| Formula | Symmetry | Theory | Result |
|---|---|---|---|
| Au₇Cu₃ | C2/m | r²SCAN | average Bader charge of Cu 0.41 e; average Bader charge of Au -0.17 e |
| PdRb₂Se₂ | Immm | r2SCAN+rVV10 | average Bader charge of Rb 0.78 e; average Bader charge of Pd 0.05 e; average Bader charge of Se -0.80 e |
| LaCaTe₂ | P6₃/mmc | r2SCAN+rVV10 | average Bader charge of Ca 1.45 e; average Bader charge of La 1.38 e; average Bader charge of Te -1.42 e |
| Bi₄MgP₈O₂₈ | P1 | r²SCAN | average Bader charge of Bi 2.26 e; average Bader charge of Mg 1.78 e; average Bader charge of P 3.88 e; average Bader charge of O -1.49 e |
| Sn₇SBr₁₂ | R3̄ | r2SCAN+rVV10 | average Bader charge of Sn 1.16 e; average Bader charge of S -1.07 e; average Bader charge of Br -0.59 e |
| FeMoTa₄ | P4/mmm | r²SCAN | average Bader charge of Ta 0.35 e; average Bader charge of Mo -0.58 e; average Bader charge of Fe -0.80 e |
| TiCoSr₂O₆ | P4/mmm | r2SCAN+U | average Bader charge of Sr 1.63 e; average Bader charge of Co 1.78 e; average Bader charge of Ti 2.37 e; average Bader charge of O -1.24 e |
| NiMgF₄ | Cmmm | r2SCAN+U | average Bader charge of Mg 1.80 e; average Bader charge of Ni 1.51 e; average Bader charge of F -0.83 e |